Calculated properties

Li7O2Cl3 in No. 139 by DFT (r2SCAN) (remark: doubtful) -> hole eff. mass (directional harmonic avg.) 1.660 m0
intermetallic ScAg2Ga in No. 123 by hybrid DFT (HSE06) -> lowest zone-centre optic mode frequency (negative when imaginary) 82.02 1/cm
Sc4AsSb2Bi in No. 10, -1.2% equibiaxial strain in (001) by DFT (PBEsol) (remark: without LO-TO splitting) -> ω_max(Γ) 263 1/cm
CaMg3Bi2N6 (calcium magnesium bismuth nitride) in No. 1 by r²SCAN+D3(BJ)-ATM -> mean atomic volume 15.2 A^3/atom
ZrTiPd in P4/mmm by r²SCAN+SOC -> density of electronic states g(E) within roughly 0.2 eV on either side of the Fermi level 0.690 states/eV per atom
Zn2Hg2SeTe3 in No. 156, under biaxial strain of -2.4% in the (10-10) plane, other dimensions fixed by hybrid DFT (HSE06) -> computed min. direct gap 0.412 eV, ΔE vs. the undeformed cell 12.85 meV atom⁻¹, direction-averaged in-plane stress σip (positive for tension) -2.910 GPa
Cs2NiBr5 (cesium nickel bromide) in No. 107 by SevenNet-l3i5 (machine-learned potential) -> elastic modulus C44 5.14 GPa, Voigt-Reuss-Hill Poisson ratio ν_VRH 0.334, longitudinal acoustic velocity (polycrystalline average) 2.040 km s⁻¹, aggregate shear-wave velocity VS 1.019 km s⁻¹, elastic-constant Debye temperature TD 100.3 K
MgHf4InC2 (magnesium hafnium indium carbide) in No. 187 by r²SCAN+D3(BJ)-ATM -> formation energy -0.71 eV atom⁻¹
Ge3Si in No. 115, +3% strain applied along the [001] axis by DFT (r2SCAN) -> mean transverse strain ε_trans -0.737 %
Ba2MgS3 in P-3m1, on the lattice of Sr2MgS3 by hybrid DFT (HSE06) -> lowest zone-centre optic mode frequency (negative when imaginary) 82.79 1/cm
Al3P2Sb in No. 156, -2.4% strain applied along the [11-20] axis by hybrid DFT (HSE06) -> computed min. direct gap 1.315 eV
chalcopyrite silver aluminum telluride by DFT (r2SCAN) -> bulk modulus K 47 GPa